TaS (112̄0) surface (P6̄m2), 8.2 Å thick by BLYP => WF 3.44 eV